Computed values

| Compound | Symmetry | Method | Result |
|---|---|---|---|
| magnesium cadmium sulfide MgCdS2 | P1, #1 | r2SCAN | shear modulus 18.9 GPa; E 51.0 GPa; Poisson's ratio 0.35; ρ 3.57 g/cm³; bulk modulus under hydrostatic loading 57.1 GPa; AU 1.1 |
| strontium tin telluride SrSn4Te6 | P1, #1 | HSE06 | theoretical Eg 0.42 eV |